{"formula": "Ga₂TeS", "sg": "R3m, no. 160", "case": "-3% uniaxial strain along [1-100], other dimensions held", "xc": "r²SCAN+D3(BJ)", "remark": "doubtful", "harmonic average of the effective mass of holes over crystal directions [m_e]": 0.265}